HSE06 predicts that the Σ51 (117)[1-10] symmetric tilt grain boundary in rock-salt MgO (remark: not checked against measurements) has a work of separation of 1.07 J/m².
PBEsol predicts that the Σ99 (771)[1-10] symmetric tilt grain boundary in fcc Ir (remark: not checked against measurements; the cut leaves faces that lie above the crystal's plain ones) has a work of separation of 5.56 J/m².
PBEsol predicts that the Σ51 (551)[1-10] symmetric tilt grain boundary in CsCl-type RhAl (remark: not checked against measurements) has a work of separation of 3.05 J/m².
PBEsol gives the Σ13 (31-40)[0001] symmetric tilt grain boundary in hcp Os (remark: not checked against measurements) a work of separation of 6.31 J/m².
PBEsol predicts that the Σ3 [1-10] (774)_1/(558)_2 asymmetric tilt boundary in a bcc W bicrystal (remark: not checked against measurements) has a work of separation of 5.48 J/m².
r2SCAN gives the bcc Ta Σ11[1-10](113) symmetric tilt GB (remark: not checked against measurements) a work of separation of 4.50 J/m².
RPBE predicts that the Σ11 (332) [1-10] symmetric tilt boundary of face-centered cubic aluminum (remark: not checked against measurements) has a work of separation of 1.22 J/m².
PBEsol gives the C11b MoSi2(110) homojunction with an interfacial hydrogen coverage of 7.1 atoms/nm² (listed from the bottom up, close-packed rows parallel) (remark: the same calculation in r2SCAN missed its lab check; an idealized interface; a lower structure may exist) a work of separation (at the weakest cut) of 3.72 J/m².
r2SCAN gives the Σ9 (221)[1-10] symmetric tilt grain boundary in L12 Al3Sc (remark: not checked against measurements) a work of separation of 2.07 J/m².
PBEsol predicts that the Σ3 (110) twist grain boundary in bcc Nb (remark: not checked against measurements) has a work of separation of 4.36 J/m².
RPBE gives the Σ19 (331)[1-10] symmetric tilt grain boundary in rock-salt TiC (remark: not checked against measurements) a work of separation of 4.53 J/m².
RPBE gives the Σ3 (112)[1-10] symmetric tilt grain boundary in fcc Cu (remark: not checked against measurements) a work of separation of 2.06 J/m².
RPBE predicts that the Σ25[001](430) STGB in BCC Mo (remark: not checked against measurements) has a work of separation of 4.12 J/m².
RPBE gives the Σ13 (31-40)[0001] symmetric tilt grain boundary in hcp Hf (remark: not checked against measurements; the work of separation may be too high; may not be converged; the cut leaves faces that lie above the crystal's plain ones; may depend on the cell's size; the boundary is a wide layer) a work of separation of 2.95 J/m².
RPBE predicts that the (22-41) twinning boundary in the WC-type phase of WC (remark: not checked against measurements) has a work of separation of 3.73 J/m².
PBEsol gives the Σ3 (111)[1-10] symmetric tilt grain boundary in CsCl-type RuAl (remark: not checked against measurements) a work of separation of 4.83 J/m².
RPBE predicts that the (102) TB in C54 TiSi2 (with a the shortest axis and c the longest) (remark: not checked against measurements; the work of separation may be too high; may not be converged) has a work of separation of 2.59 J/m².
RPBE gives the coincidence interface of Cu(111) with O-terminated α-Al2O3(0001) (matched at 13:4 surface cells, rotated by 13.9°, Al2O3 strained by -4.2% and -4.2%) (remark: the same calculation in r2SCAN missed its lab check; an idealized interface; the partner is strained, as a thick film wouldn't be; the bare oxygen-rich face may have a lower form) a work of separation (each face keeping its interfacial atoms) of 3.81 J/m².
PBEsol gives the (31-42) twin boundary of hexagonal close-packed Ru (remark: not checked against measurements) a work of separation of 5.23 J/m².
RPBE gives the Rh/O/Rh sandwich with fcc (111) leads and an O coverage of 14.2 atoms/nm² (listed from the bottom up, close-packed rows parallel, the two leads twinned) (remark: the same calculation in r2SCAN missed its lab check; an idealized interface; a lower structure may exist) a work of separation (at the weakest cut) of 0.29 J/m².
PBEsol gives the Σ3(22-1)/(001)[1-10] asymmetric tilt GB in diamond cubic Ge (remark: not checked against measurements; may not be converged) a work of separation of 1.64 J/m².
RPBE gives the Σ3 (55-1)/(117)[1-10] asymmetric tilt grain boundary in fluorite NiSi2 (remark: not checked against measurements; the cut leaves faces that lie above the crystal's plain ones) a work of separation of 1.74 J/m².
PBEsol predicts that the (212) twin boundary in monoclinic HfO2 (remark: not checked against measurements) has a work of separation of 1.57 J/m².
RPBE predicts that the (11-22)[1-100] symmetric tilt grain boundary in hcp Ti (remark: not checked against measurements; the work of separation may be too high; may depend on the cell's size; the boundary is a wide layer) has a work of separation of 3.64 J/m².
RPBE predicts that hcp Zr (11-27)[1-100] symmetric tilt grain boundary (remark: not checked against measurements; may depend on the cell's size; the boundary is a wide layer) has a work of separation of 2.65 J/m².
PBEsol predicts that the Σ35 (513)[11-2] symmetric tilt grain boundary in fcc Au (remark: not checked against measurements) has a work of separation of 1.97 J/m².
PBEsol gives the (22-45) twin interface in MoP (WC type) (remark: not checked against measurements) a work of separation of 3.34 J/m².
RPBE predicts that the Σ13[001](510) symmetrical tilt grain boundary in body-centered cubic iron (remark: not checked against measurements) has a work of separation of 3.16 J/m².
r2SCAN gives the (31-43) twin boundary of hexagonal close-packed Re (remark: not checked against measurements) a work of separation of 5.70 J/m².
r2SCAN+rVV10 gives the coincidence interface of Al3Sc(111) with N-terminated wurtzite AlN(000-1) (matched at 4:13 surface cells, rotated by 13.9°, AlN strained by 3.2% and 3.2%) (remark: the same calculation in r2SCAN missed its lab check; an idealized interface; a lower structure may exist) a work of separation (each face keeping its interfacial atoms) of 3.87 J/m².
RPBE gives the Σ37 (743)[-111] symmetric tilt grain boundary in CsCl-type IrAl (remark: not checked against measurements; may depend on the cell's size) a work of separation of 2.92 J/m².
r2SCAN gives the Σ19 (532)[-111] STGB of CsCl-type NiAl (remark: not checked against measurements; may depend on the cell's size) a work of separation of 3.17 J/m².